Calculated properties

Within r²SCAN, Ni5SnSb in P4/mmm is found to have a reflectance at a wavelength of 450 nm of 50 %, a reflectance at a wavelength of 550 nm of 59 %, a reflectance at a wavelength of 633 nm of 66 % and a reflectance at a wavelength of 650 nm of 66 %.
Within r²SCAN, Rh2MnIn in Fm-3m is found to have a reflectance at a wavelength of 450 nm of 49 %, a reflectance at a wavelength of 550 nm of 52 %, a reflectance at a wavelength of 633 nm of 53 % and a reflectance at a wavelength of 650 nm of 53 %.
Within r²SCAN, Y2PtSn in P21/m is found to have a reflectance at a wavelength of 450 nm of 40 %, a reflectance at a wavelength of 550 nm of 52 %, a reflectance at a wavelength of 633 nm of 54 % and a reflectance at a wavelength of 650 nm of 54 %.
Within r²SCAN, BaMg2AgAu in I4mm is found to have a reflectance at a wavelength of 450 nm of 71 %, a reflectance at a wavelength of 550 nm of 69 %, a reflectance at a wavelength of 633 nm of 71 % and a reflectance at a wavelength of 650 nm of 72 %.
Nb6RuIr in Pm-3 was studied in r²SCAN, where its reflectance at a wavelength of 450 nm equals 63 %, its reflectance at a wavelength of 550 nm equals 68 %, its reflectance at a wavelength of 633 nm equals 65 % and its reflectance at a wavelength of 650 nm equals 66 %.
Within r²SCAN, Pd8AlTe2 in C2/m is found to have a reflectance at a wavelength of 450 nm of 48 %, a reflectance at a wavelength of 550 nm of 53 %, a reflectance at a wavelength of 633 nm of 56 % and a reflectance at a wavelength of 650 nm of 56 %.
Within r2SCAN+rVV10, TiSe2 in P63mc is found to have a reflectance at a wavelength of 450 nm of 29 %, a reflectance at a wavelength of 550 nm of 31 %, a reflectance at a wavelength of 633 nm of 48 % and a reflectance at a wavelength of 650 nm of 50 %.
TbVB4 in Pbam was studied in r²SCAN, where its reflectance at a wavelength of 450 nm equals 45 %, its reflectance at a wavelength of 550 nm equals 46 %, its reflectance at a wavelength of 633 nm equals 47 % and its reflectance at a wavelength of 650 nm equals 48 %.
HfPd6Ge in Cmmm was studied in r²SCAN, where its reflectance at a wavelength of 450 nm equals 60 %, its reflectance at a wavelength of 550 nm equals 56 %, its reflectance at a wavelength of 633 nm equals 57 % and its reflectance at a wavelength of 650 nm equals 57 %.
Within r²SCAN, Mg2Ag2Al in C2/c is found to have a reflectance at a wavelength of 450 nm of 76 %, a reflectance at a wavelength of 550 nm of 68 %, a reflectance at a wavelength of 633 nm of 66 % and a reflectance at a wavelength of 650 nm of 65 %.
MgAg2Au9 in P4/mmm was studied in r²SCAN, where its reflectance at a wavelength of 450 nm equals 44 %, its reflectance at a wavelength of 550 nm equals 73 %, its reflectance at a wavelength of 633 nm equals 89 % and its reflectance at a wavelength of 650 nm equals 90 %.
Within r²SCAN, Zn11Sn in I41/amd is found to have a reflectance at a wavelength of 450 nm of 84 %, a reflectance at a wavelength of 550 nm of 84 %, a reflectance at a wavelength of 633 nm of 83 % and a reflectance at a wavelength of 650 nm of 83 %.
TiSb3S8 in R-3m was studied in r2SCAN+rVV10, where its reflectance at a wavelength of 450 nm equals 26 %, its reflectance at a wavelength of 550 nm equals 24 %, its reflectance at a wavelength of 633 nm equals 23 % and its reflectance at a wavelength of 650 nm equals 24 %.
Within r²SCAN, ZrPd14Ag in P4/mmm is found to have a reflectance at a wavelength of 450 nm of 60 %, a reflectance at a wavelength of 550 nm of 62 %, a reflectance at a wavelength of 633 nm of 67 % and a reflectance at a wavelength of 650 nm of 68 %.
Mg2Au9 in C2/m was studied in r²SCAN, where its reflectance at a wavelength of 450 nm equals 47 %, its reflectance at a wavelength of 550 nm equals 74 %, its reflectance at a wavelength of 633 nm equals 82 % and its reflectance at a wavelength of 650 nm equals 83 %.
PuCoBC in P4/nmm was studied in r²SCAN, where its reflectance at a wavelength of 450 nm equals 47 %, its reflectance at a wavelength of 550 nm equals 52 %, its reflectance at a wavelength of 633 nm equals 54 % and its reflectance at a wavelength of 650 nm equals 54 %.
Within r²SCAN, ordered SrNi2Sb0.5As1.5 in P-4m2 is found to have a reflectance at a wavelength of 450 nm of 29 %, a reflectance at a wavelength of 550 nm of 40 %, a reflectance at a wavelength of 633 nm of 48 % and a reflectance at a wavelength of 650 nm of 50 %.
Ca2Ag3Au in Cm was studied in r²SCAN, where its reflectance at a wavelength of 450 nm equals 66 %, its reflectance at a wavelength of 550 nm equals 73 %, its reflectance at a wavelength of 633 nm equals 68 % and its reflectance at a wavelength of 650 nm equals 66 %.
Within r2SCAN+rVV10, NbWS4 in Pm is found to have a reflectance at a wavelength of 450 nm of 36 %, a reflectance at a wavelength of 550 nm of 33 %, a reflectance at a wavelength of 633 nm of 28 % and a reflectance at a wavelength of 650 nm of 28 %.
Within r²SCAN, TiPd6Au2 in Fmmm is found to have a reflectance at a wavelength of 450 nm of 64 %, a reflectance at a wavelength of 550 nm of 63 %, a reflectance at a wavelength of 633 nm of 63 % and a reflectance at a wavelength of 650 nm of 63 %.
Within r²SCAN, LaPd9Au3 in C2/m is found to have a reflectance at a wavelength of 450 nm of 53 %, a reflectance at a wavelength of 550 nm of 56 %, a reflectance at a wavelength of 633 nm of 57 % and a reflectance at a wavelength of 650 nm of 57 %.
Pd2Pt3Ag in P-3m1 was studied in r²SCAN, where its reflectance at a wavelength of 450 nm equals 65 %, its reflectance at a wavelength of 550 nm equals 69 %, its reflectance at a wavelength of 633 nm equals 74 % and its reflectance at a wavelength of 650 nm equals 75 %.
Within r2SCAN+rVV10, BiMoS in C2/m is found to have a reflectance at a wavelength of 450 nm of 47 %, a reflectance at a wavelength of 550 nm of 48 %, a reflectance at a wavelength of 633 nm of 48 % and a reflectance at a wavelength of 650 nm of 48 %.
Within r²SCAN, CoPd2Pt in P4mm is found to have a reflectance at a wavelength of 450 nm of 66 %, a reflectance at a wavelength of 550 nm of 70 %, a reflectance at a wavelength of 633 nm of 72 % and a reflectance at a wavelength of 650 nm of 73 %.